Cd2Ga2Sn3 (P1) by PET-OMAD-S (machine-learned potential) (remark: doubtful) => energy difference ΔE with respect to the P-1 arrangement having 50% dissimilar-atom pairs -4.352 meV per atom